Simulation summary

r2SCAN+rVV10 run on O-deficient, Mn-doped monoclinic Hf0.5Zr0.5O2 (P21/c), 9.38% of cation sites holding Mn and 4.69% of O sites empty for charge neutrality, zero pressure, one Zr15Hf14Mn3O61 SQS finished: effective number of nearest neighbors of O = 3.4, mean bond length of oxygen atoms = 2.128 Å